Mn2SiY(11-20) [R3m, no. 160], 11.5 Å film; DFT (PBEsol); specific surface energy: 2.14 J m⁻²
ScS (scandium monosulfide) [P6_3/mmc, no. 194], (11-20) surface, 5.4 Å film; DFT-LDA (remark: doubtful: it includes the strain energy of another functional's geometry); specific surface energy: 1.39 J m⁻²
Al2CuTi(11-20) [R-3m, no. 166], 7.1 Å film; HISS (remark: doubtful: it includes the strain energy of another functional's geometry); specific surface energy: 1.33 J m⁻²
Ru5AuGa6 [Immm], (001) surface, 19.1 Å film; r2SCAN meta-GGA; specific surface energy: 1.86 J m⁻²
Ag4Al5(100) [P-1, no. 2], 16.1 Å film; DFT (PBEsol); specific surface energy: 1.13 J m⁻²
GeLa4Mg3(110) [P4/mmm, no. 123], 8.3 Å film; DFT (PBEsol); specific surface energy: 0.85 J m⁻²
Ga2Pt2ScZn2(0001) [R-3m, no. 166], 6.9 Å film; DFT-LDA (remark: doubtful: it includes the strain energy of another functional's geometry); specific surface energy: 1.53 J m⁻²
FeGa3Nb2(10-10) [P6_3/mmc, no. 194], 13.1 Å film; r2SCAN meta-GGA (remark: doubtful: it includes the strain energy of another functional's geometry); specific surface energy: 1.74 J m⁻²
C2N2NbZr3(11-20) [P-6m2, no. 187], 6.3 Å film; r²SCAN+D3(BJ); specific surface energy: 3.34 J m⁻²
α-calcium fluoride(311), 11.5 Å film; PET-OMat-S+D3(BJ) (machine-learned potential); specific surface energy: 1.16 J m⁻²; vs measured: CaF2 (Fm-3m): surface energy = 0.45 J/m² (298 K)
Al2AuZr2(100) [P4/mbm, no. 127], 9.8 Å film; DFT (PBEsol); specific surface energy: 1.98 J m⁻²
GeIn2N4Zn(100) [I-42m, no. 121], 9.5 Å film; r2SCAN meta-GGA; specific surface energy: 2.54 J m⁻²
Ge3Nb4V(101) [I4/mcm, no. 140], 11.2 Å film; HSE06 hybrid DFT (remark: doubtful: it includes the strain energy of another functional's geometry); specific surface energy: 2.15 J m⁻²
orthorhombic perovskite yttrium indium oxide(100), 8.7 Å film; DFT (PBEsol); specific surface energy: 1.31 J m⁻²
NbCoGe [F-43m], (110) surface, 18.0 Å film; SevenNet-0 (machine-learned potential); specific surface energy: 1.55 J m⁻²
φ-AgIn2 [I4/mcm], (100) surface, 13.6 Å film; DFT (PBEsol); specific surface energy: 0.76 J m⁻²
BiAlO3 [Pnma], (100) surface, 10.8 Å film; SevenNet-l3i5 (machine-learned potential); specific surface energy: 0.86 J m⁻²
AuGeHf4N2(11-20) [P-6m2, no. 187], 8.0 Å film; N12 (remark: doubtful: it includes the strain energy of another functional's geometry); specific surface energy: 2.00 J m⁻²
Ba2O(100) [P4/nmm, no. 129], 7.6 Å film; AM05 (remark: doubtful: it includes the strain energy of another functional's geometry); specific surface energy: 0.40 J m⁻²
SbScSr(100) [P4/nmm, no. 129], 9.0 Å film; HSE06 hybrid DFT (remark: doubtful: it includes the strain energy of another functional's geometry); specific surface energy: 0.78 J m⁻²
PdV(110) [Pnma, no. 62], 9.8 Å film; MEAM (force field); specific surface energy: 2.43 J m⁻²
Ag7Au3(110) [C2/m, no. 12], 7.8 Å film; DFT-LDA (remark: doubtful: it includes the strain energy of another functional's geometry); specific surface energy: 1.61 J m⁻²
SbTi5(010) [Cmmm, no. 65], 13.0 Å film; r²SCAN+SOC (remark: doubtful: it includes the strain energy of another functional's geometry); specific surface energy: 2.26 J m⁻²
MgPd5Zn2(100) [I4/mmm, no. 139], 10.2 Å film; r²SCAN+D3(BJ)+SOC (remark: doubtful: it includes the strain energy of another functional's geometry); specific surface energy: 1.92 J m⁻²
Pd2Ta(001) [I4/mmm, no. 139], 4.2 Å film; DFT-LDA (remark: doubtful: it includes the strain energy of another functional's geometry); specific surface energy: 2.62 J m⁻²
Cs2TaF2Br4 [C2/m], (110) surface, 18.3 Å film; SevenNet-0 (machine-learned potential); specific surface energy: 0.03 J m⁻²
Mo5Ta2(101) [I4/mmm, no. 139], 9.4 Å film; SOGGA (remark: doubtful: it includes the strain energy of another functional's geometry); specific surface energy: 3.86 J m⁻²
CaSiN2 [I-42d], (110) surface, 9.2 Å film; MS1 (remark: doubtful: it includes the strain energy of another functional's geometry); specific surface energy: 1.50 J m⁻²
MoTi4(010) [P2_1/m, no. 11], 8.7 Å film; r2SCAN meta-GGA; specific surface energy: 2.03 J m⁻²
C2CsK(010) [Pnma, no. 62], 11.7 Å film; r2SCAN meta-GGA; specific surface energy: 0.29 J m⁻²
BaPtBi3 [Pmn21], (010) surface, 19.6 Å film; SevenNet-l3i5 (machine-learned potential); specific surface energy: 0.16 J m⁻²
Pd4Pt5(001) [Immm, no. 71], 5.8 Å film; PET-MAD-S 1.6 (machine-learned potential); specific surface energy: 1.96 J m⁻²